Task: estimate the rev-vdW-DF2 result for SiI3OC(CH3)(CHC(CH3)(O)) on CoSi2(110) terminated by both Co and Si (remark: a lower, chelated state may have been missed).
Answer: oxygen–silicon bond length in the adsorbate 1.62 Å and longest Si–I bond in the adsorbed species 2.53 Å